First-principles data

We ran r2SCAN+rVV10//rev-vdW-DF2 on the reaction Al(CH3)3I* + Cu* → Al(CH3)2I* + Cu(CH3)* on Cu(111) (remark: the same calculation in rev-vdW-DF2 missed its lab check; an adsorbate has partly split; the path may rise further; only an estimate, as no saddle converged) and found that its activation barrier from the separately adsorbed reactants is 0.27 eV.